DFT results

Task: estimate the DFT-PBEsol result for Ag₃VF₇ (Cm, No. 8).
Answer: mean distance from the V site to its 6 nearest neighbours 1.850 Å

Q: What does DFT (LDA) give for Zr₄CoPdP₂ (Pm, No. 6)?
A: The density of states within about 0.2 eV of the Fermi level is 0.713 states/eV per atom.

Q: What does HSE12s give for CaHfN₂ (I4₁/amd, No. 141) (on the lattice of CaTiN2)?
A: The computed band gap is 0.73 eV.

Q: What does DFT (LDA) give for Cu3AgPb2Te6 (P1) (-1.5% uniaxial strain along [001])?
A: The density of states within about 0.4 eV of the Fermi level is 0.520 states/eV per atom.

Task: estimate the DFT-HSE06 result for ordered Cd₀.₂₅Hg₀.₇₅S (P4̄3m, No. 215) (+3% biaxial strain in the (110) plane, other dimensions held).
Answer: computed band gap 0.63 eV

Task: estimate the PBEsol+DMFT result for Na₂MnSiSe₄ (P4̄, No. 81) (+1% biaxial strain in the (100) plane).
Answer: largest lasting moment of a d shell in the paramagnet 4.758 μB and largest instantaneous moment of a d shell 4.784 μB

Q: What does DFT-r2SCAN give for MnFe₄Co₂Pd (P4/mmm, No. 123)?
A: The volume is 12.4 Å³ per atom.

Task: estimate the DFT-r2SCAN result for TiPt₂Al₅ (I4/mmm, No. 139) (-2.4% uniaxial strain along [100]).
Answer: density of states within about 0.2 eV of the Fermi level 0.285 states/eV per atom, energy relative to the unstrained cell 5.133 meV/atom and uniaxial stress, positive in tension -4.597 GPa